Computed values

## YLuCl5F [I4mm]
PET-MAD-S 1.6 (machine-learned potential) results
volume: 32.4 Å³/atom

## GaIn5Sb6 [#3], neutral In vacancy defect (site 1 of 3), vs. pure elements, 24 atoms/cell
r²SCAN+D3(BJ) results
remark: doubtful: it includes the strain energy of another functional's geometry
formation energy: 2.89 eV